{"compound": "ordered Sc₀.₅Ga₀.₅N", "space_group": "R3̄m", "system": "neutral missing Sc atom, relative to the pure elements, supercell of 28 atoms", "method": "WC", "remark": "doubtful: it includes the strain energy of another functional's geometry", "ΔEf [eV]": 8.91}
{"compound": "Sn₂AuCoHf₂", "space_group": "R3m", "system": "neutral missing Hf atom (10-fold site), relative to the pure elements, supercell of 24 atoms", "method": "DFT-PBEsol", "ΔEf [eV]": 4.16}
{"compound": "Si₅C₃Ge₂", "space_group": "Cm", "system": "neutral antisite Si on the C sublattice (site 1 of 3), relative to the pure elements, supercell of 30 atoms", "method": "PET-OMat-S (machine-learned potential)", "ΔEf [eV]": 1.44}
{"compound": "Zn₂MgO₃", "space_group": "R3", "system": "neutral missing O atom (site 1 of 4), relative to the pure elements, supercell of 24 atoms", "method": "DFT-PBE", "remark": "doubtful: it includes the strain energy of another functional's geometry", "ΔEf [eV]": 3.32}
{"compound": "LiRh2Si2", "space_group": "P4/mbm", "system": "neutral Si vacancy, 30-atom cell, from the pure elements", "method": "PET-OMAD-S (machine-learned potential)", "ΔEf [eV]": 1.50}
{"compound": "Al₂Ga₄P₅N", "space_group": "C2", "system": "neutral Al self-interstitial, relative to the pure elements, supercell of 36 atoms", "method": "AM05", "remark": "doubtful: it includes the strain energy of another functional's geometry", "ΔEf [eV]": 2.65}
{"compound": "Ni₃PtSi₄", "space_group": "Amm2", "system": "neutral O interstitial, relative to the pure elements, supercell of 32 atoms", "method": "DFT-PBEsol", "ΔEf [eV]": -0.58}
{"compound": "ordered InSe₀.₇₅S₀.₂₅", "space_group": "P3m1", "system": "neutral missing In atom (site 1 of 4), relative to the pure elements, supercell of 32 atoms", "method": "r2SCAN+rVV10", "remark": "doubtful: it includes the strain energy of another functional's geometry", "ΔEf [eV]": 3.21}